Simulation summary

Formula  Case  Functional  Remark  Total cross section for ionization by electron impact at 50 eV [Å²]  Total cross section for ionization by electron impact at 70 eV [Å²]  Total cross section for ionization by electron impact at 100 eV [Å²]  Total cross section for ionization by electron impact at 200 eV [Å²]  Total cross section for ionization by electron impact at 500 eV [Å²]  Total cross section for ionization by electron impact at 1000 eV [Å²]
gaseous Mo(OH)  name: hydroxomolybdenum  binary-encounter-Bethe (BEB) theory on G0W0 levels//ωB97X-D3(BJ)  not checked against measurements  8.77  9.03  8.72  6.95  4.12  2.51
gaseous Bi(SH)2  name: bis(sulfanyl)bismuth  binary-encounter-Bethe (BEB) theory on G0W0 levels//ωB97X-D3(BJ)  not checked against measurements  14.3  14.0  12.8  9.22  5.03  2.96
gaseous Zn(tBu)  name: (tert-butyl)zinc  binary-encounter-Bethe (BEB) theory on G0W0 levels//ωB97X-D3(BJ)  not checked against measurements  14.6  15.3  14.9  12.2  7.48  4.67
gaseous OsCl  name: osmium monochloride  binary-encounter-Bethe (BEB) theory on G0W0 levels//ωB97X-D3(BJ)  not checked against measurements  10.9  11.1  10.5  8.09  4.66  2.81
gaseous LaBr2  name: lanthanum dibromide  binary-encounter-Bethe (BEB) theory on G0W0 levels//ωB97X-D3(BJ)  not checked against measurements  15.9  15.7  14.4  10.5  5.79  3.42
gaseous Rh(C5Me5)  name: (pentamethylcyclopentadienyl)rhodium  binary-encounter-Bethe (BEB) theory on G0W0 levels//ωB97X-D3(BJ)  not checked against measurements  35.8  37.1  35.7  28.0  16.3  9.86
gaseous BMe(NH2)  name: amido(methyl)boron  binary-encounter-Bethe (BEB) theory on G0W0 levels//ωB97X-D3(BJ)  not checked against measurements  7.84  8.19  7.89  6.17  3.59  2.16
gaseous SiMe2(OH)  name: hydroxodimethylsilicon  binary-encounter-Bethe (BEB) theory on G0W0 levels//ωB97X-D3(BJ)  not checked against measurements  11.3  11.9  11.5  9.01  5.25  3.17
gaseous IrCp(C4H6)  name: (butadiene)(cyclopentadienyl)iridium  binary-encounter-Bethe (BEB) theory on G0W0 levels//ωB97X-D3(BJ)  not checked against measurements  30.2  31.3  30.1  23.5  13.7  8.27
gaseous Hf(NMe2)(OMe)  name: (dimethylamido)(methoxo)hafnium  binary-encounter-Bethe (BEB) theory on G0W0 levels//ωB97X-D3(BJ)  not checked against measurements  19.1  19.7  18.9  14.8  8.61  5.21
gaseous Cr(CO)5(PH3)  name: pentacarbonyl(phosphine)chromium  binary-encounter-Bethe (BEB) theory on G0W0 levels//ωB97X-D3(BJ)  not checked against measurements  21.5  23.7  23.9  20.2  12.5  7.74
gaseous aniline  -  binary-encounter-Bethe (BEB) theory on G0W0 levels//ωB97X-D3(BJ)  not checked against measurements  16.2  17.0  16.5  13.0  7.59  4.60
gaseous Ga(NH3)  name: amminegallium  binary-encounter-Bethe (BEB) theory on G0W0 levels//ωB97X-D3(BJ)  not checked against measurements  8.30  8.22  7.67  5.97  3.64  2.29
gaseous LaCl2(NiPr2)  name: dichloro(diisopropylamido)lanthanum  binary-encounter-Bethe (BEB) theory on Hartree-Fock orbitals with an ωB97M-V threshold  not checked against measurements  27.0  28.6  27.8  21.9  12.7  7.70
gaseous InMe(NMe2)2  name: bis(dimethylamido)(methyl)indium  binary-encounter-Bethe (BEB) theory on G0W0 levels//ωB97X-D3(BJ)  not checked against measurements  24.3  25.7  25.0  19.9  11.8  7.21
gaseous Mo(NtBu)(NMe2)  name: (tert-butylimido)(dimethylamido)molybdenum  binary-encounter-Bethe (BEB) theory on G0W0 levels//ωB97X-D3(BJ)  not checked against measurements  28.4  29.6  28.6  22.5  13.1  7.91
gaseous Ir(iPr-amd)(C2H4)  name: (N,N'-diisopropylacetamidinato)(ethylene)iridium  binary-encounter-Bethe (BEB) theory on Hartree-Fock orbitals with an ωB97M-V threshold  not checked against measurements  34.9  37.0  36.1  28.7  16.9  10.3
gaseous AlMe(Me-amd)  name: (N,N'-dimethylacetamidinato)(methyl)aluminium  binary-encounter-Bethe (BEB) theory on G0W0 levels//ωB97X-D3(BJ)  not checked against measurements  21.7  22.6  21.6  16.8  9.74  5.87
gaseous MoCp2Br2  name: dibromobis(cyclopentadienyl)molybdenum  binary-encounter-Bethe (BEB) theory on G0W0 levels//ωB97X-D3(BJ)  not checked against measurements  39.1  40.1  38.0  29.2  16.8  10.1
gaseous InH2(NH3)  name: amminedihydridoindium  binary-encounter-Bethe (BEB) theory on G0W0 levels//ωB97X-D3(BJ)  not checked against measurements  9.02  9.28  8.91  7.11  4.29  2.65
gaseous Ir(NMe2)3  name: tris(dimethylamido)iridium  binary-encounter-Bethe (BEB) theory on G0W0 levels//ωB97X-D3(BJ)  not checked against measurements  34.7  36.1  34.8  27.3  15.9  9.63
gaseous Rh(hfac)(cod)  name: (1,5-cyclooctadiene)(hexafluoroacetylacetonato)rhodium  binary-encounter-Bethe (BEB) theory on G0W0 levels//ωB97X-D3(BJ)  not checked against measurements  41.3  45.3  45.6  38.3  23.6  14.6
gaseous GaMe(AsH3)  name: (arsine)(methyl)gallium  binary-encounter-Bethe (BEB) theory on G0W0 levels//ωB97X-D3(BJ)  not checked against measurements  12.6  12.8  12.0  9.21  5.42  3.34
gaseous Y(SH)  name: (sulfanyl)yttrium  binary-encounter-Bethe (BEB) theory on G0W0 levels//ωB97X-D3(BJ)  not checked against measurements  11.4  10.9  9.86  7.11  3.91  2.31
gaseous Fe(CO)4(N2)  name: tetracarbonyl(dinitrogen)iron  binary-encounter-Bethe (BEB) theory on G0W0 levels//ωB97X-D3(BJ)  not checked against measurements  15.9  18.0  18.6  16.4  10.5  6.65
gaseous Mg(NMe2)2  name: bis(dimethylamido)magnesium  binary-encounter-Bethe (BEB) theory on G0W0 levels//ωB97X-D3(BJ)  not checked against measurements  20.1  20.9  20.1  15.6  9.04  5.44
gaseous GaH(OH2)  name: aquahydridogallium  binary-encounter-Bethe (BEB) theory on G0W0 levels//ωB97X-D3(BJ)  not checked against measurements  6.84  7.05  6.80  5.53  3.48  2.21
gaseous Mg(SiMe3)2  name: bis(trimethylsilyl)magnesium  binary-encounter-Bethe (BEB) theory on G0W0 levels//ωB97X-D3(BJ)  not checked against measurements  30.9  31.3  29.4  22.1  12.4  7.42
gaseous HfEt(NMe2)  name: (dimethylamido)(ethyl)hafnium  binary-encounter-Bethe (BEB) theory on G0W0 levels//ωB97X-D3(BJ)  not checked against measurements; the spin-orbit correction may lower a closed shell slightly too much  21.1  21.6  20.5  15.7  9.04  5.43
gaseous GaMe(OH)  name: hydroxo(methyl)gallium  binary-encounter-Bethe (BEB) theory on G0W0 levels//ωB97X-D3(BJ)  not checked against measurements  8.09  8.64  8.54  7.09  4.46  2.82
gaseous TeH(hmds)  name: (bis(trimethylsilyl)amido)hydridotellurium  binary-encounter-Bethe (BEB) theory on G0W0 levels//ωB97X-D3(BJ)  not checked against measurements  33.7  34.6  32.8  25.0  14.2  8.49
gaseous MgCp(tBu)  name: (tert-butyl)(cyclopentadienyl)magnesium  binary-encounter-Bethe (BEB) theory on Hartree-Fock orbitals with an ωB97M-V threshold  not checked against measurements  23.6  24.7  23.7  18.5  10.7  6.44